Crystal  Space group  Method  Formation energy [eV per atom]
Na3HF2  P-3m1  RPA@r²SCAN  -2.08